Simulation summary

MS0 gives MoAu8 (I4/mmm) an electronic density of states near the Fermi level (within about 0.2 eV) of 0.656 states/eV per atom, an electron spin polarization in an energy window around EF of -2.07 % and a largest single-site spin moment (m_max) of 1.935 μ_B.
mBEEF gives Ir4RhFe (Amm2) an electronic density of states near the Fermi level (within about 0.2 eV) of 1.057 states/eV per atom, an electron spin polarization in an energy window around EF of 13.27 % and a largest single-site spin moment (m_max) of 3.158 μ_B.
rev-vdW-DF2 gives GaNaSSe (P3m1) an electronic density of states near the Fermi level (within about 0.2 eV) of 1.057 states/eV per atom and an avg. Fermi velocity vF of 2.250 10⁵ m/s.
GGA-PBEsol predicts that Al3PtNi2 (P3m1) (+1% biaxial strain in the (10-10) plane, other dimensions held) has an electronic density of states near the Fermi level (within about 0.2 eV) of 0.512 states/eV per atom, a ΔE vs. the undeformed cell of 2.818 meV per atom and a mean biaxial stress (tension positive) of 3.424 GPa.
GGA-PBEsol gives Ni2CoMn (C2/m) an electronic density of states near the Fermi level (within about 0.2 eV) of 1.352 states/eV per atom, an avg. Fermi velocity vF of 2.334 10⁵ m/s, an electron spin polarization in an energy window around EF of -1.89 % and a largest single-site spin moment (m_max) of 2.458 μ_B.
r²SCAN gives Sc3Te2Se2 (C2/m) an electronic density of states near the Fermi level (within about 0.2 eV) of 0.340 states/eV per atom, an arithmetic mean of the Voigt and Reuss shear moduli of 35.94 GPa, an aggregate Young's modulus Y (VRH) of 88.18 GPa, a polycrystalline Poisson's ratio ν (Hill average) of 0.227, a polycrystalline longitudinal sound velocity of 4.462 km s⁻¹ and an aggregate shear-wave velocity VS of 2.652 km s⁻¹.
r²SCAN gives Cd2Au3PdCa2 (P3m1) an electronic density of states near the Fermi level (within about 0.2 eV) of 0.357 states/eV per atom, an arithmetic mean of the Voigt and Reuss shear moduli of 23.22 GPa, an aggregate Young's modulus Y (VRH) of 63.23 GPa, a C11 of 113.3 GPa, a C12 of 74.98 GPa and a C13 of 52.74 GPa.
LDA gives As2Ga2S3Te3 (R3m) (+1% biaxial strain in the (0001) plane) (remark: doubtful: the average over energy may be far from the value at the Fermi level itself, and can even change the other way) an electronic density of states near the Fermi level (within about 0.2 eV) of 0.134 states/eV per atom.
HSE predicts that Mo3Ru3Ga2 (R3m) (+2% biaxial strain in the (0001) plane) has an electronic density of states near the Fermi level (within about 0.2 eV) of 0.146 states/eV per atom, a ΔE vs. the undeformed cell of 15.64 meV per atom and a mean biaxial stress (tension positive) of 8.531 GPa.
HISS+SOC gives GaZnLa (Imma) an electronic density of states near the Fermi level (within about 0.2 eV) of 0.379 states/eV per atom.
LDA predicts that V2TaN3 (R32) has an electronic density of states near the Fermi level (within about 0.2 eV) of 0.132 states/eV per atom.
r²SCAN predicts that MnYC (P42/mmc) (remark: not the ground state) has an electronic density of states near the Fermi level (within about 0.2 eV) of 0.463 states/eV per atom, an electron spin polarization in an energy window around EF of -27.58 %, an arithmetic mean of the Voigt and Reuss shear moduli of 71.06 GPa, an aggregate Young's modulus Y (VRH) of 175.6 GPa, a C11 of 264.4 GPa and a C12 of 47.92 GPa.